Calculated properties

Within harmonic transition-state theory on optB88-vdW//rev-vdW-DF2, the reaction AlH(CH₃)₂F* + IrF₅* → Al(CH₃)₂F* + IrHF₅* on the Al/Ir-terminated IrAl(110) surface (remark: the same calculation in rev-vdW-DF2 missed its lab check on barriers; a bond is so stretched that an adsorbate may be little more than its pieces; only an estimate, as no saddle converged) is found to have a log10 of the forward rate coefficient in s⁻¹ per surface site at 200 °C, for unit coverages of the reactants of 3.4, a log10 of the forward rate coefficient in s⁻¹ per surface site at 300 °C, for unit coverages of the reactants of 5.1 and a log10 of the forward rate coefficient in s⁻¹ per surface site at 400 °C, for unit coverages of the reactants of 6.3. The reaction CH3S* + H2 → MeSH + H* at a full inhibitor layer of methanethiol (bound by MeSH → CH3S* + ½ H2; 6.1 per nm²) on pristine Cu(111) (1.48 nm² cell, gas at 10 Pa) was studied in transition-state theory on r2SCAN+rVV10 (remark: this method missed its lab check on layers' densities and losses; a higher saddle may lie on the way), where its activation energy of the reaction from the adsorbed state, from the local Arrhenius slope at 250 °C equals 0.90 eV, its lg(A/s⁻¹) for the forward reaction of the adsorbed reactant, T = 250 °C equals 10.4, its log10 k_fwd (k_fwd in s⁻¹, adsorbed reactant) at 250 °C equals 1.8, its log10(k_rev/s⁻¹) at 250 °C equals 9.5 and its log10 γ (γ = reaction probability per collision) at 250 °C equals -11.3.